Simulation summary

- WC (tungsten carbide) [P-6m2], freestanding 0.76-nm-thick (10-10)-oriented thin film, 6 atomic layers, unlike faces with the top one C-terminated: RPBE on rescaled r2SCAN geometries (remark: a lower magnetic state may have been missed; functionals differ widely on its moments) highest atom-resolved magnetic moment 0.00 μ_B
- Rh [Fm-3m], freestanding NW (wire axis ∥ [111], D = 0.43 nm), 7 atoms per repeat: r2SCAN (remark: magnetic here, unlike the bulk, perhaps spuriously; functionals differ widely on its moments) highest atom-resolved magnetic moment 1.57 μ_B, lowest site magnetic moment (largest moment taken as positive) 1.04 μ_B, signed sum of atomic magnetic moments in the 7-atom cell 10.46 μ_B
- Cu [Fm-3m], (111) cleavage through a layer of substitutional Cr on Cu sites, 4.52 Cr per nm² or 1 per 4 primitive cells of the plane, neutral cell, cut between atomic planes 2.06 Å apart: r2SCAN largest local moment μ_max for a cleavage gap opened by 0.25 Å without relaxation 3.28 μ_B, largest local moment μ_max for a cleavage gap opened by 0.45 Å without relaxation 3.32 μ_B, largest local moment μ_max for a cleavage gap opened by 0.5 Å without relaxation 3.33 μ_B, largest local moment μ_max for a cleavage gap opened by 0.65 Å without relaxation 3.35 μ_B, largest local moment μ_max for a cleavage gap opened by 0.9 Å without relaxation 3.37 μ_B, largest local moment μ_max for a cleavage gap opened by 1.4 Å without relaxation 3.39 μ_B
- Co [P6₃/mmc], (0001) cleavage through a layer of interstitial H, 19.12 H per nm² or 1 per primitive cell of the plane, neutral cell, cut between atomic planes 1.98 Å apart: PBEsol largest local moment μ_max for a cleavage gap opened by 0.25 Å without relaxation 1.64 μ_B, largest local moment μ_max for a cleavage gap opened by 0.45 Å without relaxation 1.64 μ_B, largest local moment μ_max for a cleavage gap opened by 0.65 Å without relaxation 1.66 μ_B, largest local moment μ_max for a cleavage gap opened by 0.9 Å without relaxation 1.70 μ_B, largest local moment μ_max for a cleavage gap opened by 1.4 Å without relaxation 1.74 μ_B, largest local moment μ_max for a cleavage gap opened by 2.2 Å without relaxation 1.76 μ_B
- Ru [P6₃/mmc], freestanding NW (wire axis ∥ [2-1-10], D = 0.62 nm), 6 atoms per repeat: RPBE on rescaled r2SCAN geometries (remark: functionals differ widely on its moments) highest atom-resolved magnetic moment 0.34 μ_B, lowest site magnetic moment (largest moment taken as positive) -0.08 μ_B, signed sum of atomic magnetic moments in the 6-atom cell 1.39 μ_B
- TiSi (titanium silicide) [Pnma], freestanding 0.18-nm-thick (010)-oriented thin film, 1 atomic layer: RPBE on rescaled r2SCAN geometries (remark: partly reconstructed from the ideal cut; functionals differ widely on its moments) highest atom-resolved magnetic moment 0.47 μ_B, lowest site magnetic moment (largest moment taken as positive) -0.47 μ_B, signed sum of atomic magnetic moments in the 4-atom cell 0.00 μ_B
- TaN (tantalum nitride) [P-6m2], freestanding 0.44-nm-thick (11-20)-oriented thin film, 3 atomic layers: r2SCAN (remark: magnetic here, unlike the bulk, perhaps spuriously) highest atom-resolved magnetic moment 0.47 μ_B, lowest site magnetic moment (largest moment taken as positive) 0.00 μ_B, signed sum of atomic magnetic moments in the 6-atom cell 1.04 μ_B
- Ir [Fm-3m], freestanding NW (wire axis ∥ [100], D = 0.43 nm), 4 atoms per repeat: RPBE on rescaled r2SCAN geometries highest atom-resolved magnetic moment 1.01 μ_B, signed sum of atomic magnetic moments in the 4-atom cell 4.04 μ_B
- IrSi (iridium silicide) [Pnma], freestanding NW (wire axis ∥ [100], D = 0.62 nm), 12 atoms per repeat, as Ir6Si6: RPBE on rescaled r2SCAN geometries (remark: functionals differ widely on its moments) highest atom-resolved magnetic moment 0.33 μ_B, lowest site magnetic moment (largest moment taken as positive) 0.00 μ_B, signed sum of atomic magnetic moments in the 12-atom cell 0.80 μ_B
- Ti-Al compound TiAl [P4/mmm], freestanding NW (wire axis ∥ [100], D = 0.85 nm), indices of the four-atom cell, 14 atoms per repeat, as Al7Ti7: r2SCAN (remark: magnetic here, unlike the bulk, perhaps spuriously) highest atom-resolved magnetic moment 1.46 μ_B, lowest site magnetic moment (largest moment taken as positive) -0.53 μ_B, signed sum of atomic magnetic moments in the 14-atom cell 5.15 μ_B
- Si [Fd-3m], (111) cleavage through a layer of substitutional Al on Si sites, 1.95 Al per nm² or 1 per 4 primitive cells of the plane, neutral cell, cut between atomic planes 2.36 Å apart: r2SCAN largest local moment μ_max for a cleavage gap opened by 2.2 Å without relaxation 0.24 μ_B, largest local moment μ_max in the unrelaxed, widely separated halves 0.26 μ_B
- Ta [Im-3m], free-standing 0.83 nm diameter [110] nanowire, 14 atoms per repeat: RPBE on rescaled r2SCAN geometries (remark: functionals differ widely on its moments) highest atom-resolved magnetic moment 0.00 μ_B
- CoSi (cobalt silicide) [P2₁3], freestanding NW (wire axis ∥ [100], D = 0.78 nm), 20 atoms per repeat, as Co10Si10: PBEsol on rescaled r2SCAN geometries (remark: functionals differ widely on its moments) highest atom-resolved magnetic moment 0.43 μ_B, lowest site magnetic moment (largest moment taken as positive) -0.07 μ_B, signed sum of atomic magnetic moments in the 20-atom cell 0.85 μ_B
- Co-Al compound CoAl [Pm-3m], freestanding 0.42-nm-thick (100)-oriented thin film, 3 atomic layers, both faces Al-terminated: PBEsol highest atom-resolved magnetic moment 0.50 μ_B, lowest site magnetic moment (largest moment taken as positive) 0.01 μ_B, signed sum of atomic magnetic moments in the 3-atom cell 0.52 μ_B
- Nb [Im-3m], freestanding NW (wire axis ∥ [100], D = 1.32 nm), 25 atoms per repeat: PBEsol on rescaled r2SCAN geometries (remark: functionals differ widely on its moments) highest atom-resolved magnetic moment 0.00 μ_B
- Mo-Al compound Mo₃Al [Pm-3n], freestanding 0.68-nm-thick (100)-oriented thin film, 5 atomic layers, both faces Al/Mo-terminated: r2SCAN (remark: magnetic here, unlike the bulk, perhaps spuriously; functionals differ widely on its moments) highest atom-resolved magnetic moment 0.12 μ_B, lowest site magnetic moment (largest moment taken as positive) -0.12 μ_B, signed sum of atomic magnetic moments in the 11-atom cell 0.00 μ_B
- Ru-Al compound RuAl [Pm-3m], freestanding NW (wire axis ∥ [110], D = 0.98 nm), 24 atoms per repeat, as Al12Ru12: PBEsol on rescaled r2SCAN geometries highest atom-resolved magnetic moment 0.61 μ_B, lowest site magnetic moment (largest moment taken as positive) -0.01 μ_B, signed sum of atomic magnetic moments in the 24-atom cell 3.78 μ_B
- Mo [Im-3m], freestanding 0.63-nm-thick (100)-oriented thin film, 4 atomic layers: r2SCAN (remark: magnetic here, unlike the bulk, perhaps spuriously; functionals differ widely on its moments) highest atom-resolved magnetic moment 0.38 μ_B, lowest site magnetic moment (largest moment taken as positive) -0.10 μ_B, signed sum of atomic magnetic moments in the 4-atom cell 0.56 μ_B
- WSi₂ (tungsten silicide) [I4/mmm], freestanding NW (wire axis ∥ [100], D = 1.65 nm), 51 atoms per repeat, as W17Si34: PBEsol on rescaled r2SCAN geometries (remark: functionals differ widely on its moments) highest atom-resolved magnetic moment 0.00 μ_B
- Ru₂Si (ruthenium silicide) [Pnma], freestanding NW (wire axis ∥ [001], D = 0.45 nm), 9 atoms per repeat, as Ru6Si3: PBEsol on rescaled r2SCAN geometries (remark: partly reconstructed from the ideal cut) highest atom-resolved magnetic moment 0.70 μ_B, lowest site magnetic moment (largest moment taken as positive) -0.26 μ_B, signed sum of atomic magnetic moments in the 9-atom cell 0.75 μ_B
- MoP (molybdenum phosphide) [P-6m2], freestanding NW (wire axis ∥ [2-1-10], D = 0.95 nm), 16 atoms per repeat, as Mo8P8: r2SCAN (remark: magnetic here, unlike the bulk, perhaps spuriously) highest atom-resolved magnetic moment 0.98 μ_B, lowest site magnetic moment (largest moment taken as positive) -0.21 μ_B, signed sum of atomic magnetic moments in the 16-atom cell 1.26 μ_B
- Os [P6₃/mmc], freestanding NW (wire axis ∥ [10-10], D = 0.55 nm), 8 atoms per repeat: r2SCAN (remark: magnetic here, unlike the bulk, perhaps spuriously; functionals differ widely on its moments; its moments gain little, and may vanish with more k-points; a lower magnetic state may have been missed) highest atom-resolved magnetic moment 0.17 μ_B, lowest site magnetic moment (largest moment taken as positive) 0.00 μ_B, signed sum of atomic magnetic moments in the 8-atom cell 0.60 μ_B
- NbP [I41md], free-standing 1.21 nm diameter [100] nanowire, 24 atoms per repeat, as Nb12P12: r2SCAN (remark: magnetic here, unlike the bulk, perhaps spuriously) highest atom-resolved magnetic moment 0.86 μ_B, lowest site magnetic moment (largest moment taken as positive) -0.42 μ_B, signed sum of atomic magnetic moments in the 24-atom cell 1.86 μ_B
- NbAs (niobium arsenide) [I4₁md], freestanding 1.77-nm-thick (001)-oriented thin film, 12 atomic layers, unlike faces with the top one Nb-terminated: RPBE on rescaled r2SCAN geometries highest atom-resolved magnetic moment 1.04 μ_B, lowest site magnetic moment (largest moment taken as positive) -0.03 μ_B, signed sum of atomic magnetic moments in the 12-atom cell 1.06 μ_B